DFT results

At the transition-state theory on rev-vdW-DF2//r²SCAN+rVV10 (no better than guessing on published processes) level, the initial uptake of tricarbonyl(trimethylenemethane)ruthenium after the inhibitor trichloro(propyl)silane (100 Pa; a full layer wherever it stays) on bare TiN(100) vs. a-SiO<sub>2</sub>, σ(OH) = 4.1 nm⁻² (precursor partial pressure 10 Pa) (remark: this method missed its lab check on sticking probabilities; first steps on ideal surfaces, not a film's selectivity; one patch of a glass that a learned potential made; the reference surface relaxed to a lower form; the slab has a lower form; this approach missed its lab check on selectivity; uptake on TiN(100) is rough) shows a decimal log of the ratio of uptake rates on TiN(100) and on SiO<sub>2</sub> at 150 °C of -5.7.

According to r²SCAN+rVV10 with PBEsol's Born charges and ε∞, a perovskite cell of 8 CaTiO<sub>3</sub> units with 6 of its titanium atoms replaced by zirconium (monodomain at 0 K and constant strain, one unstressed quasi-random configuration, SG P21, pseudocubic lattice parameters a ≤ b ≤ c) (remark: not checked against measurements; the cell is polar, so this may be a frozen ferroelectric's response; r2SCAN+rVV10 overestimates undoped CaTiO3's permittivity) has a large-signal permittivity along c over ±1 MV/cm of 42.1, a field-induced polarisation along c at 1 MV/cm, stiffer sense of 3.64 μC/cm², a charged energy density at 1 MV/cm along c, in the less polarisable sense of 1.85 J/cm³, a ΔP<sub>c</sub> at 1 MV/cm (E ∥ c, softer sense) of 3.65 μC/cm² and a stored energy density W at E = 1 MV/cm (E ∥ c, softer sense) of 1.80 J/cm³.

According to DFT-r2SCAN, Ga on Al's site next to a vacancy of N in wurtzite AlN in P63mc (charge -1, atom: N with 3 Al at 1.86 to 1.87 Å and 1 Ga at 2.04 Å, 2.0 Å from the defect) (remark: the vacancy's electrons may be shared out unevenly) has a net Bader charge on N in the ground state of -2.23 e and a defect-induced change in the Bader charge on nitrogen of 0.18 e.

According to PBEsol on r²SCAN geometries, Au migration by the vacancy mechanism in NiSi in Pnma (on Si's site, paired with a vacancy of Si, axes b < a < c) (remark: not checked against measurements) has a binding energy of the solute–vacancy pair (positive values mean binding) of -0.02 eV.

At the rev-vdW-DF2 level, Rh(CH3NC(CH2)NCH3)(CO)2 adsorbed on Si-terminated MnP-type RhSi(011) (axes b < a < c) shows a net charge of the adsorbed species by Bader analysis of -1.45 e, a work function change upon adsorption at one adsorbate per 1.58 nm² of -0.18 eV and a largest harmonic frequency of the adsorbed species of 3046 cm^-1.

According to DFT (LDA), a parallel bilayer of MoSe2 in AbA BcB stacking (at +4% biaxial strain, sites lettered from the bottom, anions in capitals) (remark: not checked against measurements) has a vacuum-aligned VBM (upper-side vacuum) of -5.095 eV and a CBM energy referenced to the top-surface vacuum level of -4.602 eV.

According to DFT (LDA), rutile-type TiO<sub>2</sub> with 1 Al and 1 V substituted on the Ti sublattice per 8-formula-unit cell (lowest-energy arrangement identified, unstressed, P1, a ≤ b in the ideal rutile setting, single-domain constant-strain response at 0 K) (remark: the same calculation in r2SCAN+rVV10 missed its lab check; the cell is polar, so this may be a frozen ferroelectric's response; undoped rutile TiO2 comes out much too soft) has a lowest principal static dielectric constant of 55.6, a median eigenvalue of the static permittivity tensor ε<sub>s</sub> of 62.8 and a largest principal static dielectric constant of 74.5.

At the r²SCAN+rVV10 level, a Si dangling bond (backed by one Ge, one O and one Si) near the interface of SiO2 on Si0.5Ge0.5(001) strained to Si (0.7 Å into the Si0.5Ge0.5 from interface 2, total charge 0, reaction: Si• + H2 → Si-H + H) (remark: one path at one site in one model; the released atom ends up bonded, not free; the same calculation in HSE06 missed its lab check) shows a barrier for the forward reaction of 0.40 eV.

At the HSE06 on r²SCAN+rVV10 geometries level, anatase TiO2 with 1 Al for Ti and 1 Cl for O in 16 formula units (lowest arrangement found, stress-free) (remark: the same calculation in r2SCAN+rVV10 missed its lab check; the rutile cell can't hold a distortion that may lower it; these methods wrongly put other TiO2 phases below rutile) shows a total-energy difference (this phase minus rutile) of -50.1 meV per formula unit.

According to DFT-r2SCAN, polar orthorhombic (Pca21) ZrO2 with Y on 3.12% of the cation sites and Ta on 3.12% of the cation sites (stress-free, one quasi-random Zr30YTaO64 cell, single domain, axis 1 the long one and 3 along the polarization as counted from fluorite) (remark: not checked against measurements) has an e33 piezoelectric coefficient of -1.52 C m⁻², an e31 piezoelectric coefficient of -2.07 C m⁻², an e32 piezoelectric coefficient of -1.90 C m⁻², an e15 piezoelectric coefficient of -0.32 C m⁻² and an e24 piezoelectric coefficient of 0.75 C m⁻².

At the r²SCAN+rVV10 level, As substitutional at the S site of freestanding single-layer 1T-ZrS<sub>2</sub> (remark: not checked against measurements) shows an E<sub>f</sub> (q = 0) vs. solid As and α-S of 3.08 eV.

At the rev-vdW-DF2 level, splitting of CH<sub>3</sub>NH<sub>2</sub>* into CH<sub>3</sub>* + NH<sub>2</sub>* on the mixed aluminum/iridium-terminated IrAl(110) surface (remark: this method missed its lab check) shows an activation energy from the adsorbed reactant of 2.18 eV and an apparent activation energy relative to the gas-phase reactant of 1.04 eV.

At the HSE06-D3(BJ)//r²SCAN+rVV10 level, the reaction P (second layer) + Si (top layer) → P (top layer) + Si (second layer) (direct exchange between the top two layers; the two bonded atoms swap places directly, with no adatom or vacancy to help) on bare Si(001)-2×1 surface (2.36 nm² supercell) (remark: not checked against measurements; a bare dimer is flat rather than buckled in some state; a structure isn't fully relaxed; its electronic state is in doubt) shows a ΔE<sub>rxn</sub> of -0.60 eV.

At the r²SCAN + spin-orbit coupling + Boltzmann transport with a constant mean free path level, Rh<sub>3</sub>Se<sub>8</sub> in R-3, #148 (r2SCAN-relaxed structure) (remark: the same calculation in r2SCAN missed its lab check; so anisotropic that a polycrystal's value can lie far from the mean) shows a weak-field ordinary Hall coefficient at 295 K with the magnetic field along the a axis of -17.6 ×10⁻¹⁰ m³/C, an initial slope dρ_H/dB of the ordinary Hall resistivity at 295 K for B ∥ c (negative if electron-like) of -12.7 ×10⁻¹⁰ m³/C and a direction-averaged initial slope dρ_H/dB of the ordinary Hall resistivity at 295 K (negative if electron-like) of -16.0 ×10⁻¹⁰ m³/C.

According to PBE0-D3(BJ)/SMD//B3LYP-D4, the aqueous cleavage of the Hf-O bond of Hf(OH)3-OTi(OH)3 (a cluster model of doped or mixed HfO2) by H3PO4 (3 further explicit waters, etchant at 1 mol/L, a path on which the metal first binds the new group) (remark: this method missed its lab check; includes the metal's uptake of water; the metal may hold too few waters; forms with a further bridge, which can be much lower, were left out) has a G(product complex) − G(separated reactants) at 25 °C of -63.8 kJ mol⁻¹.

According to PBE0-D3(BJ), the gas-phase reaction SiCl4(PMe3) → SiCl4 + PMe3 has a Si-P bond distance to the departing ligand in the reactant complex of 2.394 Å, a summed Wiberg-Mayer bond order to the departing ligand of 0.59, a relaxed bond force constant k<sub>relaxed</sub> for the bond that dissociates of 93 N/m, a Q<sub>Bader</sub>(L), L = leaving ligand, reactant geometry of 0.15 e and a vertical electronic dissociation energy (unrelaxed fragments) of 173 kJ mol⁻¹.